Calculations on Ru(acac)2(CO)2* -> Ru(CH3C(O)CHC(CH2)O)(acac)(CO)2* + H* on Ru(10-15), Al precoverage 5.9 per nm² (1.69 nm² cell, acac: acetylacetonate) with harmonic transition-state theory on r2SCAN+rVV10//rev-vdW-DF2 (remark: the same calculation in rev-vdW-DF2 missed its lab check on clean surfaces' barriers; may be too fast, as any rise to the separated fragments isn't counted) yield a lg(k_fwd/s⁻¹) at 200 °C of 7.3, a lg(k_fwd/s⁻¹) at 300 °C of 8.1, a lg(k_fwd/s⁻¹) at 400 °C of 8.8 and a log10 of the reaction probability per incident gas molecule at 300 °C of 0.0.

Calculations on the surface reaction RhH(CO)_ads → RhH_ads + CO_ads over Rh(111) with harmonic transition-state theory on rev-vdW-DF2 (remark: this method missed its lab check on barriers; a ligand is bound by another atom than usual) yield a lg(k_fwd/s⁻¹) at 200 °C of 10.5, a lg(k_fwd/s⁻¹) at 300 °C of 11.0 and a lg(k_fwd/s⁻¹) at 400 °C of 11.3.

Calculations on Al–F bond cleavage in adsorbed Al(CH3CH(CH2)CH3)F to give adsorbed Al(CH3CH(CH2)CH3) and F on Al/Ru-terminated RuAl(110) with harmonic transition-state theory on r2SCAN+rVV10//rev-vdW-DF2 (remark: the same calculation in rev-vdW-DF2 missed its lab check on barriers; the slab's lower magnetic state isn't used) yield a lg(k_fwd/s⁻¹) at 200 °C of 6.3, a lg(k_fwd/s⁻¹) at 300 °C of 7.7, a lg(k_fwd/s⁻¹) at 400 °C of 8.7 and a log10 of the site-normalized backward rate constant in s⁻¹ at unit coverages, 300 °C of 13.1.

With harmonic transition-state theory on optB88-vdW//rev-vdW-DF2, we obtain for the reaction Hf(CH2)(CH3)Cp2* → Hf(CH3)Cp2* + CH2* on Hf/N-terminated HfN(100) (remark: the same calculation in rev-vdW-DF2 missed its lab check on barriers) a lg(k_fwd/s⁻¹) at 200 °C of -0.2, a lg(k_fwd/s⁻¹) at 300 °C of 1.9, a lg(k_fwd/s⁻¹) at 400 °C of 3.3 and a log10 of the site-normalized backward rate constant in s⁻¹ at unit coverages, 300 °C of 5.9.

Calculations on the reaction Sc(MeCp)3* → Sc(cyclo[C(CH2)CHCHCHCH])(MeCp)2* + H* on Sc/Si-terminated ScSi(010) (axes c < a < b) with harmonic transition-state theory on r2SCAN+rVV10//rev-vdW-DF2 (remark: the same calculation in rev-vdW-DF2 missed its lab check on barriers; an adsorbed state has a lower form, perhaps behind a barrier) yield a lg(k_fwd/s⁻¹) at 200 °C of 4.0, a lg(k_fwd/s⁻¹) at 300 °C of 5.5 and a lg(k_fwd/s⁻¹) at 400 °C of 6.6.

Calculations on surface decomposition of CHCHNH* to CHCHN* + H* on the Al termination of NiAl(100) with harmonic transition-state theory on r2SCAN+rVV10//rev-vdW-DF2 (remark: the same calculation in rev-vdW-DF2 missed its lab check on barriers) yield a lg(k_fwd/s⁻¹) at 200 °C of -0.6, a lg(k_fwd/s⁻¹) at 300 °C of 1.8, a lg(k_fwd/s⁻¹) at 400 °C of 3.5 and a log10 of the site-normalized backward rate constant in s⁻¹ at unit coverages, 300 °C of -0.9.

With harmonic transition-state theory on RPBE//rev-vdW-DF2, we obtain for the reaction Co(acac)2* → Co(CH3C(O)CHC(CH2)O)(acac)* + H* on Si-terminated CoSi2(111) precovered with 4.0 CH3 per nm² (1.49 nm² cell, acac: acetylacetonate) (remark: the surface itself rearranges; may be too fast, as any rise to the separated fragments isn't counted; the reactant is unbound in this method, so this means little) a lg(k_fwd/s⁻¹) at 200 °C of 12.0, a lg(k_fwd/s⁻¹) at 300 °C of 12.4 and a lg(k_fwd/s⁻¹) at 400 °C of 12.7.

Calculations on N2H4* decomposition to NH2NH* and H* on the (321) face of molybdenum carrying 1.8 acetylacetonate groups per square nanometer (1.67 nm² cell, acac: acetylacetonate) with harmonic transition-state theory on RPBE//rev-vdW-DF2 (remark: the layer has a lower arrangement that the search missed) yield a lg(k_fwd/s⁻¹) at 200 °C of 7.4, a lg(k_fwd/s⁻¹) at 300 °C of 8.3, a lg(k_fwd/s⁻¹) at 400 °C of 9.0 and a log10 of the site-normalized backward rate constant in s⁻¹ at unit coverages, 300 °C of 2.2.

With harmonic transition-state theory on optB88-vdW//rev-vdW-DF2, we obtain for the reaction Ir(EtCp)(chd)* + O* → Ir(chd)* + cyclo[C(CH2CH3)(O)CHCHCHCH]* on Ir(211) precovered with 7.7 O per nm² (1.82 nm² cell, chd: 1,3-cyclohexadiene) (remark: the same calculation in rev-vdW-DF2 missed its lab check on clean surfaces' barriers; an adsorbate's ring lies on the surface, and has nearly left its metal; the path may rise further; only an estimate, as no saddle converged; may be too fast, as any rise to the separated fragments isn't counted) a log10 k_fwd (s⁻¹ per site, unit coverages) at 200 °C of -9.0, a log10 k_fwd (s⁻¹ per site, unit coverages) at 300 °C of -4.7 and a log10 k_fwd (s⁻¹ per site, unit coverages) at 400 °C of -1.8.

Calculations on the reaction HF* → F* + H* on Al/Cu-terminated θ-CuAl2(101) with harmonic transition-state theory on r2SCAN+rVV10//rev-vdW-DF2 (remark: the same calculation in rev-vdW-DF2 missed its lab check on barriers) yield a lg(k_fwd/s⁻¹) at 200 °C of 12.7, a lg(k_fwd/s⁻¹) at 300 °C of 12.5, a lg(k_fwd/s⁻¹) at 400 °C of 12.3, a log10 of the site-normalized backward rate constant in s⁻¹ at unit coverages, 300 °C of -3.3 and a log10 of the reaction probability per incident gas molecule at 300 °C of -0.1.

Calculations on the dissociation of adsorbed Si3H8 into adsorbed SiH3SiH2SiH2 and H on the Si/Ti-terminated Ti5Si3(0001) surface with harmonic transition-state theory on r2SCAN+rVV10//rev-vdW-DF2 (remark: the same calculation in rev-vdW-DF2 missed its lab check on barriers; run without spin, with rev-vdW-DF2's change with spin added; the program warned about an electronic state; it probably has a faster way to split) yield a lg(k_fwd/s⁻¹) at 200 °C of 9.3, a lg(k_fwd/s⁻¹) at 300 °C of 9.8, a lg(k_fwd/s⁻¹) at 400 °C of 10.2 and a log10 of the reaction probability per incident gas molecule at 300 °C of 0.0.

With harmonic transition-state theory on r2SCAN+rVV10//rev-vdW-DF2, we obtain for adsorbed Ni(CH2CHCH2)2 splitting into adsorbed Ni(CH2CHCH2) and adsorbed CH2CHCH2 on the Si-terminated (111) facet of NiSi2, precovered with 2.6 N(CH3)2 nm⁻² (1.15 nm² cell) (remark: the same calculation in rev-vdW-DF2 missed its lab check on clean surfaces' barriers; may be too fast, as any rise to the separated fragments isn't counted) a lg(k_fwd/s⁻¹) at 200 °C of 10.2, a lg(k_fwd/s⁻¹) at 300 °C of 10.8, a lg(k_fwd/s⁻¹) at 400 °C of 11.1 and a common logarithm of the reaction probability per surface collision from the gas phase at 300 °C, layer blocking not included of 0.0.